Calculated properties

| compound | symmetry | case | method | remark | result |
|---|---|---|---|---|---|
| amorphous phase of In-Ga-Zn-O with 1:3:6 cation stoichiometry | - | Zn atom (bonded to 4 O; to 5 O without the defect; 2.63 Å from the defect) at interstitial H (charge -1; as a hydroxyl; nearest metals Zn at 2.3 Å, Zn at 2.3 Å, Zn at 2.6 Å, Zn at 2.7 Å and In at 2.8 Å) | r2SCAN | not checked against measurements; a learned potential made the glass; metals trap two of the electrons, and in HSE06 such forms are almost never as stable as charge +1; without the cell's charged background, about 0.2 eV higher per unit of positive charge; with the core hole its sign may differ | initial-state Zn 1s core-level binding energy shift relative to the Zn average in the defect-free film 0.19 eV; Zn 1s BE shift (initial state only, same atom, defective minus pristine) 0.29 eV |
| sphalerite-type GaN with Mg and Ta occupying 8.33% and 4.17% of the cation sublattice, respectively | - | 0 GPa, Ga$_{42}$Mg$_{4}$Ta$_{2}$N$_{48}$ quasirandom supercell, single configuration | LDA | not checked against measurements | energy relative to the wurtzite phase 50.4 meV per formula unit |
| BN | F-43m | recoiling B atom, bonded to 4 N, 184-atom cell at 0 K, kicked along [-1 0.15 0.55], 46° from pointing at a bonded neighbour, on a line that passes 0.7 Å from the N atom 2.9 Å ahead, one trajectory after a recoil of 97.2 eV | r2SCAN molecular dynamics | - | time at which the potential energy reaches its maximum 36.2 fs; distance of the primary knock-on atom (PKA) from its initial position when the potential energy is highest 3.83 Å; minimum B–B distance reached in the cell 1.05 Å; minimum B–N distance reached in the cell 0.78 Å; minimum N–N distance reached in the cell 1.05 Å |
| monoclinic HfO2 | P21/c | C on O's site next to Lu on Hf's site, charge 0, spin 1/2, on the O site with 3 Hf at a mean 2.08 Å, about C1 symmetry, nucleus: Hf with 6 O at 2.07 to 2.27 Å and 1 C at 2.22 Å, 2.22 Å from the atom with the most spin | HSE06 | the isotropic part lacks core polarization | ¹⁷⁷Hf isotropic hyperfine parameter a$_{iso}$ -20.0 MHz; ¹⁷⁷Hf anisotropic hyperfine parameter b (A∥ = a + 2b) 1.25 MHz |
| dissociation of adsorbed HCOOH into adsorbed COOH and H on CO-precovered Mo(110) (10.7 CO per nm²) | - | cell cross-section 1.12 nm^2 | r2SCAN+rVV10//rev-vdW-DF2 | the same calculation in rev-vdW-DF2 missed its lab check on clean surfaces' barriers; the barrier may be too high, as the path starts above the reactants' lowest state; any barrier to entering the layer is left out | apparent activation energy relative to the gas-phase reactant -0.14 eV |
| cubic gallium(III) antimonide | F$\bar{4}$3m | Fe_Ga at the Ga core of the 90° Shockley partial dislocation, Burgers vector 1/6⟨112⟩, line along ⟨110⟩, glide plane (111), core structure: glide set, with the double-period reconstruction, one defect per 17.3 Å of line | r2SCAN | - | distance between iron and its closest atom in the bulk, charge -1 2.61 Å; q_Löwdin(Fe), bulk, defect charge -1 0.85 e; Hirshfeld magnetic moment of Fe in the bulk in charge state -1 3.32 μB |
| bixbyite In2O3 | Ia-3 | Al on In's site next to Mo on In's site, charge +2, spin 1/2, on the In site with 6 O at a mean 2.18 Å and the In site with 6 O at a mean 2.19 Å, about C1 symmetry, nucleus: In with 6 O at 2.11 to 2.28 Å, 3.38 Å from the atom with the most spin | DD-PBE0 on HSE06 geometries | the isotropic part lacks core polarization | indium-115 isotropic HFC constant 220 MHz; ¹¹⁵In dipolar hyperfine coupling T (A∥ = A$_{iso}$ + 2T) 5.34 MHz |
| tetragonal Ta$_{4}$N$_{5}$ | I4/m | solute Au atoms, chemical potentials bounded by the elemental phases or spontaneous vacancy formation, competing compounds not considered | optB86b-vdW on r2SCAN geometries | not checked against measurements; a lower, disordered structure isn't counted; this route is in doubt | Q$_{int}$ (equilibrium, Ta-rich, from the most stable site) 7.14 eV; Q$_{int}$ (equilibrium, N-rich, from the most stable site) 6.08 eV |
| H/Ge(001)-(2×1) | - | neutral Se atom on Ge's site, periodic surface cell, 1.28 nm² | RPBE//r2SCAN+rVV10 | r2SCAN+rVV10 missed its lab check; includes a rearrangement of the surface | ΔE(9→top), negative when favorable -0.80 eV; segregation energy from layer 9 to layer 3 (beneath a dimer row), negative if favorable -0.64 eV |
| hexagonal zirconium boride | P6/mmm | antimony replacing zirconium | r2SCAN | - | net Bader charge of antimony 0.84 e; local magnetic moment on Sb 0 μB; relaxation volume 4.4 Å^3; shortest Sb-B interatomic distance 2.61 Å; shortest Sb-Zr interatomic distance 3.15 Å |
| parallel-stacked MgCl$_{2}$ (top)/HfS$_{2}$ (bottom) bilayer in the AbC AbC configuration | - | stacking written from the bottom layer up, anion sites capitalized, lattice mismatch fully accommodated by strain | optB86b-vdW | not checked against measurements | interlayer distance between facing atomic planes 3.056 Å; potential step ΔV (upper minus lower vacuum) 100.9 mV; wavenumber of the rigid-layer shear mode 18.9 1/cm; wavenumber of the rigid-layer breathing mode 38.7 1/cm |
| bilayer of GaSe-type Ga2SeTe (Te-Ga-Ga-Se from the bottom) on SnSe2 in AbC CaaC stacking | - | stacking written from the bottom layer up, anion sites capitalized, lattice mismatch fully accommodated by strain | optB86b-vdW | not checked against measurements; rough, as the gap is nearly or fully closed | potential step ΔV (upper minus lower vacuum) 133.4 mV |
| dissociation of adsorbed NH$_{3}$ into adsorbed NH$_{2}$ and H on C$_{2}$H$_{5}$-precovered Ru(0001) (3.9 C$_{2}$H$_{5}$ per nm²) | - | cell cross-section 1.02 nm^2 | r2SCAN+rVV10//rev-vdW-DF2 | not checked against measurements | reaction energy with each species adsorbed separately -0.32 eV |
| gamma-InSe | R3m | interstitial Au, with the pure elements as reservoirs | r2SCAN+rVV10 with HSE06 band edges | a lower state may be missing; not checked against measurements | defect formation enthalpy with the Fermi energy at midgap 1.31 eV; lowest-formation-energy charge state at midgap 1 e |
| hydroxylated α-Al2O3(0001), with 15.3 bridging OH per nm² | - | C atom (in C6H14O3V; bonded to 3 H and C; one of 4 alike) of the adsorbed product of the step O-H* + VO(OiPr)3 → O-VO(OiPr)2* + iPrOH, coverage 0.73 per nm² | r2SCAN+rVV10 | the product may have lower forms | C–H bond length 1.09 Å; d_C-C 1.52 Å; height h above the top non-H atom of the adsorbate-free slab 4.9 Å |
| gaseous FeH2 | - | name: iron dihydride | G0W0@ωB97X-D3(BJ)//ωB97X-D3(BJ) | not checked against measurements | ionization energy of occupied level 7, counted from the highest, degenerate levels grouped 15.0 eV |
| polar Pca2₁ phase of Hf$_{0.5}$Zr$_{0.5}$O$_{2}$ with 6.25 cat.% Er and compensating vacancies on 1.56% of O sites | - | (111)-oriented film at 0% epitaxial strain, biaxial, one Hf$_{15}$Zr$_{15}$Er$_{2}$O$_{63}$ special quasirandom structure, uniform switching in which polar layers become spacers and vice versa | PBEsol | not checked against measurements | ferroelectric switching energy barrier 46.2 meV per formula unit; energy difference between the reversed and initial states at fixed dopant positions 15.8 meV per formula unit; spontaneous polarization P$_{s}$ (half the switched charge along c) 49.4 μC cm⁻² |
| ($\bar{1}$11) face of bare monoclinic ZrO$_{2}$ | - | ordered monolayer of the carboxylic acid C12H25NO2 (R-COOH → RCOO* + H*, R = 11-aminoundecyl, H* on a surface anion) | r2SCAN+rVV10 on rev-vdW-DF2 geometries | not checked against measurements; a small difference, which magnifies errors | reaction energy ΔE$_{r}$ per molecule inserted into the monolayer (from 2.25 to 4.51 molecules/nm², negative if downhill) -2.7 eV |
| amorphous SiO$_{2}$ film on amorphous InGaZnO$_{4}$ | - | Si atom (bonded to 3 O at 1.56 to 1.59 Å; 4.1 Å from the defect's centre; 0.6 Å into the amorphous SiO2 from the interface) at an O vacancy with added S (charge +6; 2.8 Å into the amorphous InGaZnO4 from the interface) in a stack | HSE06 ΔSCF | atoms' shifts narrowly missed their lab check; one small model of the interface; includes a wider rearrangement of the stack; an unsure alignment; atoms move off their sites; the passivant doesn't stay bonded at the defect; the frozen core made Si's shifts 12% too large in test molecules | Si 2p core-level shift relative to the same atom in the defect-free structure 2.00 eV |
| an O vacancy near the interface of HfO2 on Si(001) | - | 2.7 Å into the amorphous HfO2 from interface 1, the upper (001) face of Si against HfO2 | r2SCAN | one site in one model; shallow levels aren't counted; a nearby site is lower; a lower state of another sort isn't counted; a lower structure may be missing | stable charge q for E$_{V}$ ≤ E$_{F}$ ≤ E$_{C}$ of Si 2 e |
| amorphous In-Ga-O with In:Ga = 1:5 | - | O atom (bonded to 2 In and 1 Ga; 3.18 Å from the defect) at interstitial H (charge -1; as a hydroxyl; nearest metals Ga at 2.4 Å, Ga at 2.7 Å, In at 2.7 Å, Ga at 2.8 Å and In at 3.2 Å) | LAK on r2SCAN geometries | such values missed their lab check; a learned potential made the glass; it may ionize in a larger cell; metals trap two of the electrons, and in HSE06 such forms are almost never as stable as charge +1 | ¹⁷O C_Q 4.28 MHz |
| gaseous PH2(NEt2) | - | name: (diethylamino)phosphine | binary-encounter-Bethe (BEB) theory on Hartree-Fock orbitals with an ωB97M-V threshold | this method missed its lab check | peak value of the total electron ionisation cross-section Q$_{ion}$ 17.6 Å² |
| amorphous phase of In-Ga-Zn-O with 3:1:1 cation stoichiometry | - | O atom (neighbours Ga at 1.90 Å (which has 4 O), In at 2.15 Å (5 O), In at 2.32 Å (6 O), In at 2.32 Å (6 O); 2.04 Å from the defect) at an O vacancy (charge +2; the missing O was bonded to 2 In and 1 Ga; nearest metals Ga at 1.8 Å, In at 2.0 Å, In at 2.5 Å, In at 3.4 Å and Zn at 3.5 Å) | HSE06 on r2SCAN geometries | such values missed their lab check; a learned potential made the glass; includes a lasting rearrangement of the glass | ¹⁷O C_Q -2.69 MHz; EFG asymmetry parameter η 0.35 |
| amorphous In-Zn-O with In:Zn = 1:2 | - | O atom (bonded to 4 Zn; 3.68 Å from the defect) at interstitial H (charge -1; as a hydroxyl; nearest metals Zn at 2.2 Å, Zn at 2.4 Å, Zn at 2.5 Å, Zn at 2.5 Å and Zn at 2.6 Å) | HSE06 on r2SCAN geometries | such values missed their lab check; a learned potential made the glass; it may ionize in a larger cell; metals trap two of the electrons, and in HSE06 such forms are almost never as stable as charge +1; includes a lasting rearrangement of the glass | ¹⁷O C_Q -3.70 MHz |
| diamond (carbon) | - | aluminum-silicon pair (Al$_{\mathrm{C}}$–Si$_{\mathrm{C}}$), most favourable atomic arrangement for each defect charge | HSE06 | the pair may not be bound | trap level E$_{t}$ − E$_{v}$ (0/−) 3.12 eV; rate of change with pressure of E$_{T}$ − E$_{V}$ for the (0/-1) level 10 meV/GPa; pressure coefficient of the energy separation from the (0/-1) level up to the CBM -5 meV/GPa |
| aluminium nitride | - | calcium-oxygen pair (Ca$_{\mathrm{Al}}$–O$_{\mathrm{N}}$), most favourable atomic arrangement for each defect charge | HSE06 | not checked against measurements | P$_{min}$ (q = +1, E$_{F}$ at VBM), lowest principal value of the elastic dipole tensor P$_{ij}$ (P > 0 for expansion) 10.4 eV; second-largest principal value of the elastic dipole tensor P$_{ij}$ at q = +1 with the Fermi level at the valence band edge (positive sign for expansion) 13.7 eV; largest principal elastic dipole component, q = +1, Fermi level referenced to and set at the VBM (positive sign for lattice dilation) 16.8 eV |
| monoclinic gallium sesquioxide | - | beryllium replacing gallium, charge 0, spin 1/2, on the Ga site with 4 O at a mean 1.84 Å, about Cs symmetry, nucleus: Ga with 4 O at 1.83 to 1.87 Å, 3.36 Å from the atom with the most spin, mean of 2 alike | PBEsol on HSE06 geometries | - | ⁶⁹Ga nuclear quadrupole coupling eQV_zz/h 21.3 MHz; atomic spin population (Voronoi partitioning) 0.000 electrons |
| amorphous Ga-Zn-O with Ga:Zn = 2:1 | - | O atom (bonded to 3 Ga; 2.75 Å from the defect) at interstitial H (charge -1; as H on metal; nearest metals Ga at 1.5 Å, Ga at 2.5 Å, Ga at 2.8 Å, Ga at 3.0 Å and Ga at 3.1 Å) | HSE06 on r2SCAN geometries | such values missed their lab check; a learned potential made the glass; usually not the lowest form at this charge | ¹⁷O C_Q 4.98 MHz |
| interstitial H near the interface of HfO2/SiO2 on Si(110) | - | 6.5 Å into the Si from interface 1, the upper (110) face of Si against SiO2, bonded to 2 Si at charge +1, bonded to 1 Si at charge -1 | TASK | one site in one model; the same calculation in HSE06 missed its lab check | +1/-1 CTL with respect to the VBM of Si 0.63 eV |
| gas-phase dissociative electron attachment e⁻ + Mg(EtCp)(OH) → Mg(OH)⁻ + EtCp | - | - | B2GP-PLYP-D3(BJ)//ωB97X-D3(BJ) | not checked against measurements | thermochemical threshold at 0 K 2.40 eV |
| isolated Re⁰–Ir⁰ atom pair | - | lowest-energy state found, with respect to the isolated atoms | scalar-relativistic Hartree-Fock | not checked against measurements; lacks spin-orbit coupling, which matters here | E$_{int}$ at R = 1.1 Å 180.5 eV; E$_{int}$ at R = 1.2 Å 110.9 eV; E$_{int}$ at R = 1.3 Å 68.36 eV; E$_{int}$ at R = 1.4 Å 42.19 eV; E$_{int}$ at R = 1.5 Å 26.11 eV; E$_{int}$ at R = 1.6 Å 16.41 eV |
| α-quartz silicon(IV) oxide | P3$_{2}$21 | carbon-lithium pair (C$_{\mathrm{O}}$–Li$_{\mathrm{i}}$), charge 0, spin 1/2, about C1 symmetry, nucleus: O with 2 Si at 1.60 Å, 2.79 Å from the atom with the most spin | r2SCAN on HSE06 geometries | - | C$_{Q}$(¹⁷O) -5.43 MHz; atomic spin population (Voronoi partitioning) 0.020 electrons |